Simulation summary

| formula | symmetry | case | method | result | lab value |
|---|---|---|---|---|---|
| MgBeSe₂ | I4̄2d | (102)-oriented surface | r2SCAN+rVV10 | surface formation energy 0.62 J m⁻² | - |
| ScPtGa | Pnma | - | r2SCAN | density 9.93 g/cm³; E_compound − E_competing phases -68 meV/atom; cohesive energy Ec 5.32 eV per atom; DOS at the Fermi level 0.43 per eV per atom | - |
| Ti₂W₂C₃ | C2/m | - | r2SCAN | G 166 GPa; modulus of elasticity in tension 411 GPa | - |
| Zr₃Al | Pm3̄m | - | r2SCAN | density 5.95 g/cm³; cohesive energy Ec 5.48 eV per atom; DOS at the Fermi level 0.682 per eV per atom | density 5.971 g/cm³ (X-ray density) |
| Heusler Cu2HfAl | Fm-3m | (331) surface | r2SCAN | work function φ 4.07 eV | - |
| NaGaTe₂ | I4/mcm | - | DD-r2SCANH with spin-orbit coupling | bandgap difference (lowest direct − fundamental, DD-r2SCANH) 0.27 eV | - |
| beta-GeS₂ | - | - | r2SCAN+rVV10 | density 2.93 g/cm³; E_compound − E_competing phases 8 meV/atom; cohesive energy Ec 3.80 eV per atom | density 2.89 g/cm³ (high-temperature form, single crystal, measured density); GeS2 (phase not stated): cohesive energy 3.63 eV per atom (heats of formation) |
| Ge₂Se₃ | P2₁/c | - | r2SCAN+rVV10 | atomic volume 27.7 Å3/atom | - |